Computed values

AlZrN2 (No. 164)
functional: PBE
volume per atom: 10.6 Å^3/atom

Ga5In2AlAs8 (No. 8)
functional: r2SCAN
volume per atom: 24.1 Å^3/atom